Calculated properties

Crystal, Symmetry, System, Functional, Remark, Result
LaAlTeO6, P-31c, -, r2SCAN, -, root-mean-square displacement of oxygen along the c axis at 298 K 0.085 Å; square root of the mean-square displacement (MSD) of O along an axis normal to c at 298 K 0.081 Å
Nb2Se9, P-1, -, r²SCAN+rVV10, -, one-dimensional rms displacement of Nb atoms at 0 K 0.036 Å; one-dimensional rms displacement of Se atoms at 0 K 0.047 Å
RuSiP3O11, R-3c, at 600 K, r2SCAN, -, median mean free path of heat-carrying phonons 23 nm; median v_g (heat carriers) 3.4 km/s; median phonon lifetime (heat-carrying modes) 7.4 ps
half-Heusler YNiSb, -, hole transport, r²SCAN+SOC, "The undoped crystal's own electrons and holes change the coefficient by 10 μV/K or more up to 10¹⁹ per cm³ at 600 K and up to 10²⁰ at 900 K, and the second set's often at heavier doping and lower temperature too. Those values hang on the gap, and on giving electrons and holes the same relaxation time. HSE06 gives these bands a gap of 0.39 eV", thermopower S with 1e+18 carriers/cm³ at 900 K 28 μV/K; thermopower S with 1e+19 carriers/cm³ at 900 K 93 μV/K; thermopower S with 1e+20 carriers/cm³ at 900 K 219 μV/K; thermopower S with 1e+21 carriers/cm³ at 900 K 97 μV/K